Simulation summary

We ran DFT (r2SCAN) on a C dopant on an O site in cubic magnesium monoxide (Fm3̄m) (charge state +4, C relaxed off-center, resembling an interstitial–vacancy pair) and found that its C–O distance for the 3 nearest O atoms among the neighbors of C and of its initial site is 1.47 Å, its C–O bond-stretching force constant k (3 closest O among the neighbours of C and of its original site) is 10.4 eV/Å², its C–Mg distance for the 3 nearest Mg atoms among the neighbors of C and of its initial site is 2.14 Å, its C–Mg bond-stretching force constant k (3 closest Mg among the neighbours of C and of its original site) is 7.4 eV/Å², its carbon–magnesium separation for the 4th closest Mg in the combined coordination environment of C and its unrelaxed site is 2.23 Å and its k_stretch(C–Mg) for the 4th closest Mg to C among those adjacent to it or to its initial site is 5.8 eV/Å².